Computed values

CoMn3Si (space group No. 198) by DFT-PBEsol → modulus of rigidity (G) 111 GPa, modulus of elasticity 282 GPa
CaMg2F6 (space group P-31m) by DFT-r2SCAN → modulus of rigidity (G) 40 GPa, modulus of elasticity 103 GPa
Pd3MgAs (space group No. 12) by r2SCAN+rVV10 → modulus of rigidity (G) 42 GPa, modulus of elasticity 115 GPa
SnZnCu2Te3Se (space group No. 8) by r2SCAN+rVV10 → modulus of rigidity (G) 25 GPa, modulus of elasticity 64 GPa
disilicon dinitride oxide (Si2ON2) (space group No. 36) by DFT-PBEsol → modulus of rigidity (G) 93 GPa, modulus of elasticity 223 GPa; vs lab value: shear modulus 92 GPa (ceramic, hot-pressed), Young's modulus 230 GPa (ceramic, extrapolated to zero porosity, MgO additive, ultrasonic phase comparison)
takedaite (calcium orthoborate) by DFT-r2SCAN → modulus of rigidity (G) 39 GPa, modulus of elasticity 102 GPa
lanthanum sulfide (La2S3) (space group No. 62) by DFT-r2SCAN → modulus of rigidity (G) 35 GPa, modulus of elasticity 90 GPa
Sc4Al4O11 (space group P1) by r2SCAN+rVV10 → modulus of rigidity (G) 123 GPa, modulus of elasticity 310 GPa
In3S (space group No. 166) by r2SCAN+rVV10 → modulus of rigidity (G) 19 GPa, modulus of elasticity 51 GPa
W8Sn5O22 (space group No. 176) by DFT-r2SCAN → modulus of rigidity (G) 40 GPa, modulus of elasticity 102 GPa
GaOs (space group No. 221) by DFT-r2SCAN → modulus of rigidity (G) 113 GPa, modulus of elasticity 296 GPa
Sr2MgGe2O7 (space group P-421m) by DFT-r2SCAN → modulus of rigidity (G) 39 GPa, modulus of elasticity 101 GPa
NaPt3Ga2 (space group P6/mmm) by DFT-r2SCAN → modulus of rigidity (G) 63 GPa, modulus of elasticity 163 GPa
CaAu2In (space group P63/mmc) by DFT-r2SCAN → modulus of rigidity (G) 30 GPa, modulus of elasticity 80 GPa
hafnium tetrafluoride (HfF4) (space group No. 84) by DFT-r2SCAN → modulus of rigidity (G) 64 GPa, modulus of elasticity 161 GPa
B1 beryllium telluride by DFT-r2SCAN → modulus of rigidity (G) 41 GPa, modulus of elasticity 103 GPa
Bi4Sb3Te (space group No. 6) by r2SCAN+rVV10 → modulus of rigidity (G) 15 GPa, modulus of elasticity 39 GPa
Al2CuAgO4 (space group No. 187) by DFT-r2SCAN → modulus of rigidity (G) 72 GPa, modulus of elasticity 190 GPa
In3NbTi4 (space group No. 123) by r2SCAN+rVV10 → modulus of rigidity (G) 59 GPa, modulus of elasticity 152 GPa
MoInO3 (space group No. 2) by DFT-r2SCAN → modulus of rigidity (G) 61 GPa, modulus of elasticity 163 GPa
CuPdO2 (space group Pmna) by DFT-r2SCAN → modulus of rigidity (G) 41 GPa, modulus of elasticity 115 GPa
Mn6ZrSi6 (space group No. 191) by DFT-r2SCAN → modulus of rigidity (G) 132 GPa, modulus of elasticity 315 GPa
beta-beryllium oxide by DFT-r2SCAN → modulus of rigidity (G) 140 GPa, modulus of elasticity 344 GPa; vs lab value: BeO (P63mc): shear modulus 161.8 GPa (polycrystal, 298 K), Young's modulus 345 GPa (ceramic, 99.5% pure)
Cr4GeSe8 (space group No. 216) by DFT-r2SCAN → modulus of rigidity (G) 27 GPa, modulus of elasticity 70 GPa
2H-YCuO2 (space group P63/mmc) by r2SCAN+U+rVV10 → modulus of rigidity (G) 35 GPa, modulus of elasticity 96 GPa
defect chalcopyrite cadmium gallium selenide by r2SCAN+rVV10 → modulus of rigidity (G) 21 GPa, modulus of elasticity 55 GPa
BeCu4Lu (space group No. 187) by DFT-r2SCAN → modulus of rigidity (G) 48 GPa, modulus of elasticity 127 GPa
TiCu3O4 (space group No. 10) by r2SCAN+U → modulus of rigidity (G) 41 GPa, modulus of elasticity 113 GPa
Ga4CdAs4S (space group No. 82) by r2SCAN+rVV10 → modulus of rigidity (G) 37 GPa, modulus of elasticity 93 GPa
CdHg2Se3 (space group No. 44) by r2SCAN+rVV10 → modulus of rigidity (G) 13 GPa, modulus of elasticity 36 GPa
cubic Laves phase LuAl2 (space group Fd-3m) by DFT-r2SCAN → modulus of rigidity (G) 73 GPa, modulus of elasticity 174 GPa
Fe2SiSe4 (space group Pnma) by DFT-r2SCAN → modulus of rigidity (G) 28 GPa, modulus of elasticity 72 GPa